Computed values

When the reaction Hf(NMe2)4 → C8H23HfN4* + H* (by C-H scission; Hf(NMe2)4 = tetrakis(dimethylamido)hafnium) on Ru (10-10), bare (0.92 nm² supercell) is calculated with RPBE//r²SCAN+rVV10 (remark: not checked against measurements; its electronic state is in doubt; r2SCAN+rVV10's magnetism here may be an artefact), the reaction energy with the products still adsorbed, referenced to the separated reactants is -1.03 eV. We ran transition-state theory on rev-vdW-DF2//r²SCAN+rVV10 on the reaction C4H10O3P* → C4H10O2P* + O* at a full inhibitor layer of butylphosphonic acid (bound by BuPO3H2 → PC4H10O3* + ½ H2; 5.4 per nm²) on Cu (111), bare (1.48 nm² supercell) (remark: r2SCAN+rVV10 missed its lab check on layers' densities and losses; faster ways of decomposing weren't searched; other bonds change too; the product can fall back, so it assumes a further step that takes 1 s; the products may lie far above their lowest places; with estimated vibrations) and found that its common logarithm of the net per-site reaction rate in s⁻¹ at 150 °C, competition from other reactions ignored is -23.6, its common logarithm of the net per-site reaction rate in s⁻¹ at 250 °C, competition from other reactions ignored is -19.1 and its common logarithm of the net per-site reaction rate in s⁻¹ at 350 °C, competition from other reactions ignored is -16.1. When the reaction MoCl5 → MoCl4* + Cl* at a full inhibitor layer of 1,3-diisopropylimidazol-2-ylidene (bound by IiPr → C9H15N2* + ½ H2; 1.7 per nm²) on bare TiN(100) (1.78 nm² cell) is calculated with r²SCAN+rVV10 (remark: not checked against measurements; its electronic state is in doubt), the reaction energy with the products still adsorbed, referenced to the separated reactants is -3.62 eV. When the reaction CoCp(CO)2 → Co(C5H5)(CO)* + CO* (CoCp(CO)2 = dicarbonyl(cyclopentadienyl)cobalt) on bare Mo(110) (1.12 nm² cell, gas at 10 Pa) is calculated with transition-state theory on r²SCAN+rVV10 (remark: this method missed its lab check on sticking probabilities; a structure isn't fully relaxed; the adsorbed molecule has a nearly broken bond), the log10 of the forward prefactor in s⁻¹ at 250 °C, with the adsorbed state as the initial state is 13.7 and the log10(k/s⁻¹) from the adsorbed state at 250 °C is 7.1. When the reaction Ge2H6 → Ge2H5* + H* (with the H going to the surface's O) on amorphous HfO2 with 6.7 OH per nm² (1.19 nm² cell, gas at 10 Pa) is calculated with transition-state theory on ωB97M-V//r²SCAN+rVV10 (remark: r2SCAN+rVV10 missed its lab check on sticking probabilities; one patch of a glass that a learned potential made; other bonds change too; the product can fall back, so it assumes a further step that takes 1 s; with estimated vibrations), the common logarithm of the net per-site reaction rate in s⁻¹ at 150 °C, competition from other reactions ignored is -10.4, the common logarithm of the net per-site reaction rate in s⁻¹ at 250 °C, competition from other reactions ignored is -10.9, the common logarithm of the net per-site reaction rate in s⁻¹ at 350 °C, competition from other reactions ignored is -11.3 and the common logarithm of the net per-site reaction rate in s⁻¹ at 450 °C, competition from other reactions ignored is -11.5. We ran rev-vdW-DF2//r²SCAN+rVV10 on the reaction Mo(PhEt)2 → Mo(PhEt)* + PhEt (Mo(PhEt)2 = bis(ethylbenzene)molybdenum) on Al<sub>2</sub>O<sub>3</sub> (amorphous, 7.2 surface F per nm²) (2.22 nm² supercell) (remark: r2SCAN+rVV10 missed its lab check on barriers; a higher saddle may lie on the way; a lower path may exist; one patch of a glass that a learned potential made; the saddle covers only part of the step; the slab has a lower form) and found that its activation barrier relative to the adsorbed state is 2.23 eV. When the reaction C4H9O3P* + H* + H2O → BuPO3H2 + OH* at a full inhibitor layer of butylphosphonic acid (bound by BuPO3H2 → PC4H10O3* + H*; 2.8 per nm²) on wurtzite-type CoO(0001) surface with a bridging OH coverage of 5.7 nm⁻² (model of the native oxide of Co) (10 Pa gas pressure, 1.40 nm² cell) is calculated with transition-state theory on HSE06-D3(BJ)//r²SCAN+rVV10 (remark: r2SCAN+rVV10 missed its lab check on layers' densities and losses; a higher saddle may lie on the way; an unconfirmed saddle; with estimated vibrations), the log10 of the reaction probability per surface collision at 250 °C is -15.5. We ran transition-state theory on HSE06-D3(BJ)//r²SCAN+rVV10 on the reaction O-H* + ZrCp(NMe2)3 → O-Zr(C5H5)(NMe2)2* + HNMe2 (ZrCp(NMe2)3 = (cyclopentadienyl)tris(dimethylamido)zirconium) at a full inhibitor layer of (dimethylamino)trimethylsilane (bound by SiMe3(NMe2) + H* → SiC3H9* + C2H7N; 2.8 per nm²), less one molecule per cell, on a-SiO<sub>2</sub> (4.1 OH/nm²) (10 Pa gas pressure, 1.45 nm² cell) (remark: not checked against measurements; an unconfirmed saddle; one patch of a glass that a learned potential made; the slab has a lower form; with estimated vibrations) and found that its k<sub>B</sub> T² d ln k/dT for the reaction from the adsorbed state at 250 °C is 0.19 eV, its log10(k/s⁻¹) from the adsorbed state at 250 °C is 9.9, its log10 of the rate constant of the reverse reaction in s⁻¹ at 250 °C is 10.8 and its log10 of the reaction probability per surface collision at 250 °C is -2.0. When the reaction N-H* + MoOCl4 → N-MoOCl3* + HCl on NH<sub>2</sub>/H-terminated Si(100)-(2×1) (one of each per dimer, all NH<sub>2</sub> on the same side of the dimer row) (1.18 nm² supercell) is calculated with rev-vdW-DF2//r²SCAN+rVV10 (remark: not checked against measurements), the net reaction energy with reactants and products at infinite separation is -0.36 eV. We ran optB88-vdW//r²SCAN+rVV10 on the reaction [C8H20NSi]* + HfCl4 → Cl* + [C8H20NSi]HfCl3* at a full inhibitor layer of (tert-butyl)(dimethylamino)dimethylsilane (bound by SiMe2(tBu)(NMe2) → SiC8H20N* + ½ H2; 2.0 per nm²) on W (110), bare (1.48 nm² supercell) (remark: not checked against measurements) and found that its reaction energy with the products still adsorbed, referenced to the separated reactants is 0.45 eV. We ran transition-state theory on optB88-vdW//r²SCAN+rVV10 on tricarbonyl(trimethylenemethane)ruthenium adsorbed on a full inhibitor layer of (dimethylamino)trimethylsilane (bound by SiMe3(NMe2) → SiC4H12N* + CH3*; 1.1 per nm²) on bare WC(0001), W termination (0.88 nm² supercell) (remark: not checked against measurements; with estimated vibrations) and found that its Arrhenius desorption activation energy of the intact molecule at 250 °C is 3.32 eV, its log10 of the molecular desorption rate constant in s⁻¹ at 150 °C is -19.3, its log10 of the molecular desorption rate constant in s⁻¹ at 250 °C is -11.7 and its log10 of the molecular desorption rate constant in s⁻¹ at 350 °C is -6.6. When the reaction [C4H9O3P]H* + Ru(EtCp)2 → [C4H9O3P]Ru(EtCp)* + EtCpH (Ru(EtCp)2 = bis(ethylcyclopentadienyl)ruthenium) at a full inhibitor layer of butylphosphonic acid (bound by BuPO3H2 + OH* → PC4H10O3* + H2O; 3.4 per nm²) on amorphous MoO3 with 4.1 OH per nm² (a model of molybdenum's native oxide) (1.46 nm² cell, gas at 10 Pa) is calculated with transition-state theory on rev-vdW-DF2//r²SCAN+rVV10 (remark: not checked against measurements; a structure isn't fully relaxed; its electronic state is in doubt; may be too low, as electrons probably enter the slab's coarsely sampled conduction band; one patch of a glass that a learned potential made; the product can fall back, so it assumes a further step that takes 1 s; with estimated vibrations), the common logarithm of the net per-site reaction rate in s⁻¹ at 150 °C, competition from other reactions ignored is -21.7, the common logarithm of the net per-site reaction rate in s⁻¹ at 250 °C, competition from other reactions ignored is -17.4 and the common logarithm of the net per-site reaction rate in s⁻¹ at 350 °C, competition from other reactions ignored is -14.6.